DFT results

C2H4 on the rutile SnO2 (110) surface, bare, intact molecule, surface coverage 0.78 nm^-2 | r2SCAN+rVV10 | shortest adsorbate–surface C–Sn distance: 2.18 Å | shortest adsorbate–surface C–O distance: 1.46 Å | maximum change in C–C bond length upon adsorption: 0.203 Å | largest Δr(C–H) upon adsorption: 0.009 Å